Formula & Space group & Functional & Hole effective density of states (Nv) at 300 K [cm⁻³] & Separation of the two highest valence bands in the VBM spin channel [eV] & Energy offset to the valence-band maximum of the other spin channel [eV] \\
\hline
CrSi4O10 & P-1 & r²SCAN+U & 7.8e+20 & 0.03 & 1.00 \\
K2UPuN4 & P2/m & DFT-r2SCAN & 1.9e+20 & 0.04 & 0.70 \\